- heavily tantalum-doped β-Ga2O3 (C2/m) with dopants occupying 8.33% of the gallium sites (3.2×10²¹ atoms/cm³), periodically repeated neutral dopants, site with 6 O neighbors, r2SCAN lattice constants of the pristine host, no SOC: r2SCAN meta-GGA (remark: not checked against measurements; dopant states pin the Fermi level, so the carrier count is an estimate) mean energy of the minority-spin Ta d level in the conduction band (above the valence band edge) 5.66 eV, bottom of the minority-spin Ta d level in the conduction band (above the valence band edge) 5.28 eV, top of the minority-spin Ta d level in the conduction band (above the valence band edge) 6.17 eV, occupancy of the minority-spin Ta d resonance in the conduction band 0.0 %, share on Ta of the minority-spin Ta d level in the conduction band 68 %